Computed values

GaAlN2 in R-3m | MACE-MPA-0 (machine-learned potential) | volume: 9 Å³/atom